Calculated properties

SnV3 [P4/mmm], In_Sn, 1 of 8 replaced
functional: r²SCAN
substitutional energy: 0.53 eV

4H-S2Sn [P63mc], Au_Sn, 1 of 18 replaced
functional: PBEsol
remark: doubtful: it includes the strain energy of another functional's geometry
substitutional energy: 1.64 eV

Cd4STe3 [Amm2], As_Te (site 2 of 2), 1 of 12 replaced
functional: HSE06
remark: doubtful: it includes the strain energy of another functional's geometry
substitutional energy: 1.91 eV

SbTe5 [P2/m], P_Sb, 1 of 4 replaced
functional: LDA
remark: doubtful: it includes the strain energy of another functional's geometry
substitutional energy: 1.35 eV